DFT results

When a H interstitial defect in orthorhombic InBiBa$_2$S$_5$ (Cmc2$_1$) (under the most favorable growth conditions for the defect) is calculated with r2SCAN+rVV10 with HSE06 band edges, the E$_{form}$ (E$_F$ at midgap) is 1.24 eV.